| Formula | Space group | Case | Method | Remark | Result |
|---|---|---|---|---|---|
| Li2TaNbO6 | R-3 | +3.6% biaxial strain in the (0001) plane, other dimensions held | PBE0@PBE | - | calculated smallest direct gap 5.290 eV |
| PbHgS2 | R3m | - | PBE+D3(BJ) | - | electron effective mass 0.23 electron masses |
| Cu2InAlO4 | P-3m1 | - | MACE-MPA-0 (machine-learned potential) | - | volume 12.3 Å³ per atom |
| KLaNb2O6 | P4/mmm | - | r2SCAN meta-GGA | doubtful: it includes the strain energy of another functional's geometry | formation energy -3.05 eV per atom |